DFT results

Task: estimate the r2SCAN result for orthorhombic La3 O6 Tl1 (Cmc2₁, No. 36).
Answer: hole effective mass along the c axis 2.3 m₀, hole effective mass along [010] 5.3 m₀ and hole effective mass along a 14 m₀

Task: estimate the r2SCAN+rVV10 result for tetragonal ordered Sr₀.₇₅Ca₀.₂₅Se (P4/mmm, No. 123).
Answer: m_h (∥ ab) 0.79 m₀ and hole effective mass along the c axis 0.87 m₀

Q: What does r2SCAN+U give for K3CrO4 (Fmm2)?
A: The hole effective mass along [010] is 9.2 m₀, the hole effective mass along a is 13 m₀ and the hole effective mass along the c axis is 20 m₀.

Q: What does r2SCAN+U+rVV10 give for HgFe2Cl8 (C2/m)?
A: The hole effective mass along [010] is 1.2 m₀ and the hole mass 16° off [101̄] is 3.0 m₀.

Task: estimate the r2SCAN result for tetragonal O5 Ra3 Ti1 (I4/mcm, No. 140).
Answer: m_h (∥ ab) 0.81 m₀

Task: estimate the r2SCAN+rVV10 result for orthorhombic K1 Na1 Te1 (Pnma, No. 62).
Answer: hole effective mass along a 0.83 m₀, hole effective mass along the c axis 2.2 m₀ and hole effective mass along [010] 3.2 m₀

Task: estimate the r2SCAN+rVV10 result for monoclinic Ag1 Cl6 Rb2 Y1 (P2₁/c, No. 14).
Answer: effective hole mass along the ab-plane normal 1.3 m₀, hole effective mass along [010] 2.4 m₀ and hole effective mass along a 2.5 m₀

Task: estimate the r2SCAN result for monoclinic Ba3 O16 P4 Sb2 (C2/c, No. 15).
Answer: hole effective mass at 14 degrees from the crystallographic c direction 2.4 m₀, hole effective mass at 14° from the a* axis 4.1 m₀ and hole effective mass along [010] 10 m₀

Task: estimate the r2SCAN+rVV10 result for monoclinic Ge1 K1 Nd1 S4 (P2₁, No. 4).
Answer: hole effective mass along [010] 0.32 m₀, hole effective mass at 5° from the a axis 4.2 m₀ and hole effective mass at 5° from the c* axis 20 m₀

Task: estimate the r2SCAN+U result for trigonal Ge1 Ni1 O6 Sb1 (P3̄1c, No. 163).
Answer: m_h (∥ ab) 4.0 m₀ and hole effective mass along the c axis 0.89 m₀

Q: What does r2SCAN+rVV10 give for triclinic C₁₂H₁₀Br₂N₂Zn (P1̄, No. 2)?
A: The hole effective mass at 2° from the a axis is 4.5 m₀, the effective mass of holes at 31° to the ac-plane normal is 8.4 m₀ and the hole mass 7° off [011] is 30 m₀.

Task: estimate the r2SCAN+U result for orthorhombic In2 O5 V1 (Cmcm, No. 63).
Answer: hole effective mass along the c axis 8.3 m₀, hole effective mass along [010] 18 m₀ and hole effective mass along a 20 m₀

Q: What does r2SCAN+U+rVV10 give for RbMnIBr2 (P21/m)?
A: The hole effective mass along a is 2.2 m₀, the effective hole mass along the ab-plane normal is 6.8 m₀ and the hole effective mass along [010] is 7.8 m₀.

Task: estimate the r2SCAN+rVV10 result for triclinic C₁₄H₁₆F₂O₂ (P1̄, No. 2).
Answer: hole mass 13° off [11̄0] 2.8 m₀ and hole effective mass at 16° from the a axis 21 m₀

Q: What does r2SCAN+U+rVV10 give for monoclinic Cl5 Co1 K1 Mg1 (C2/c, No. 15)?
A: The hole effective mass along [010] is 14 m₀, the hole effective mass at 7° from the a axis is 16 m₀ and the hole effective mass at 7° from the c* axis is 21 m₀.

Task: estimate the r2SCAN+rVV10 result for C9H16O5Si2 (C2/c).
Answer: hole effective mass along [010] 8.0 m₀, hole mass 22° off [101] 17 m₀ and m*_h (∥ [101̄]) 27 m₀